First-principles data

At the TASK level, a Si dangling bond (backed by two Si and one O) near the interface of HfSiO4 on Si(001) (0.6 Å into the Si from interface 2, the lower (001) face of Si against HfSiO4) (remark: one site in one model; a nearby site is lower; a lower state of another sort isn't counted; the same calculation in HSE06 failed its lab check) shows an effective correlation energy U (charge 0) of 1.01 eV. At the HSE06 (relaxed in HSE06) level, a peroxo defect of charge +2 arising from hole self-trapping in noncrystalline In-Ga oxide (In:Ga molar ratio 1:1) (VBM-site average) (remark: a learned potential made the glass; not checked against measurements, and a related check on crystals missed) shows an effective correlation energy U of -0.52 eV. At the HISS level, an interstitial O₂ molecule in amorphous In-Ga-Zn oxide (In:Ga:Zn = 4:1:1) (void-adjacent site where it sits as triplet O₂ in charge state 0, neither O bonded to a metal) (remark: a learned potential made the glass; not checked against measurements, and a related check on crystals missed; one site in one model) shows an effective correlation energy U of 0.80 eV. At the r²SCAN level, nitrogen incorporated in place of oxygen in an amorphous In-Zn-O network (In-to-Zn ratio of 1 to 1) (at the position of a host O atom formerly bound to In (2.08 Å), In (2.12 Å) and In (2.15 Å)) (remark: a learned potential made the glass; not checked against measurements, and a related check on crystals missed; a single hole may be bound too weakly; one site in one model; may include the glass's own relaxation; includes a lasting rearrangement of the glass; the holes would rather be in the valence band) shows an effective correlation energy U of 1.01 eV.